Simulation summary

Compound; Symmetry; Case; Method; Result
Ag5NiSn2 intermetallic; Pmmn; -1.6% isotropic strain within the (100) plane; GGA-PBEsol; "longest distance from Ag to its first shell of neighbours 3.020 Å; strain normal to the (100) plane 1.755 %"
AgCuAl2S4 (silver copper aluminum sulfide); I-4; -; PET-MAD-S 1.6 (machine-learned potential); formation energy -0.95 eV per atom
AlTaSe4 (aluminum tantalum selenide); P2/m; -; PBE+D3(BJ); "density 6.605 g/cm³; mean distance to the nearest neighbour 2.545 Å; lattice constant a 5.944 Å; lattice constant b 3.519 Å; lattice constant c 6.297 Å; β of the conventional cell 91.02 °"
In3P2As; P3m1; -; r²SCAN; formation energy -0.38 eV per atom
ordered Sn0.5Si0.5Se2; Fmm2; -; mBJ; calculated smallest direct gap 1.711 eV
V2WMoS8 (vanadium tungsten molybdenum sulfide); Pmm2; -3% isotropic strain within the (010) plane; PBE+D3(BJ); "energy relative to the unstrained cell 26.14 meV/atom; mean in-plane stress, positive in tension -8.728 GPa"
TiSn2S6 (titanium tin sulfide); -; 2D sheet, biaxial strain ε_∥ = +1.5%; PET-OMAD-S (machine-learned potential); "energy relative to the unstrained cell 4.200 meV/atom; mean in-plane stress, positive in tension 1.177 N/m"
PtPdFe2; Pmmm; -; GGA-PBE; net magnetic moment 1.65 μB per atom